DFT results

Task: estimate the GGA-PBEsol result for the (100) face of LaRuIrGa2 [I-4m2, no. 119] (8.7 Å thin film).
Answer: mean nearest-neighbour distance 2.550 angstrom, extent of the slab's atomic coordinates along the surface normal 7.100 angstrom and closest atom–atom distance 2.431 angstrom

Task: estimate the r²SCAN result for a freestanding sheet of platinum diselenide (PtSe2) [R-3m, no. 166] (1 ML).
Answer: valence band maximum below the vacuum level 5.92 eV

Task: estimate the LDA result for the (010) face of CaRhZn [Pnma, no. 62] (8.7 Å thin film).
Answer: density of states within about 0.2 eV of the Fermi energy 0.400 states/eV per atom

Task: estimate the HSE result for a freestanding sheet of Bi2O2BrI (remark: doubtful).
Answer: valence band maximum below the vacuum level 7.05 eV

Q: What does r²SCAN give for the (110) surface of Y8Al [I4/mmm] (14.8 Å film)?
A: The density of states within about 0.2 eV of the Fermi energy is 1.782 states/eV per atom.

Q: What does HSE12s give for the (100) face of BaZn3Ga [I4mm, no. 107] (4.5 Å thin film)?
A: The computed energy band gap is 0.00 eV.

Q: What does r2SCAN+rVV10 give for a neutral I-on-Tl antisite defect in MoTlOI4 [P1, no. 1] (28-atom supercell, elemental reference states) (remark: not the ground state)?
A: The formation energy is 2.00 eV.

Q: What does r²SCAN give for a Cu atom occupying a Pd lattice site in Zr2PtPdAl2 [P-6m2, no. 187] (site fraction 1/6) (remark: doubtful: the cells may differ in a second way, such as a distortion that only some of them made, so their differences needn't come from the stated change)?
A: The unit-cell parameter a is 4.483 angstrom, the length of lattice vector c is 5.972 angstrom, the mean dopant–neighbour distance over the 11 closest atoms is 2.898 angstrom and the lattice volume change on a per-atom basis is 0.557 %.

Task: estimate the PET-OMAD-S (machine-learned potential) result for Sr3Mg2 [P4/mmm, no. 123].
Answer: bulk modulus K 17 GPa

Task: estimate the r²SCAN result for a neutral Nb-site vacancy (site 2 of 3) in Nb7Pt [R-3m, no. 166] (32-atom supercell).
Answer: average outward displacement of the defect's nearest neighbors -0.070 angstrom and maximum atomic displacement in the host lattice 0.136 angstrom

Q: What does PET-OMat-S (machine-learned potential) give for GdCu2In [Fm-3m]?
A: The formation energy is -0.32 eV per atom.

Q: What does SevenNet-0 (machine-learned potential) give for a Fe atom occupying a Cu lattice site in Ru2NiCu [P4/mmm, no. 123] (site fraction 1/9)?
A: The energy of substitution is 0.22 eV.